First-principles data

Q: What does r2SCAN+rVV10 give for a substrate-free HfO₂ film with a thickness of 16 cation layers, cut parallel to the (110) plane of the polar Pca21 crystal (polar axis c, bare) (remark: not checked against measurements)?
A: The average cation Bader charge in cation layer 7 from the surface (averaged over both surfaces) is 2.66 e and the average cation Bader charge in cation layer 8 from the surface (averaged over both surfaces) is 2.66 e.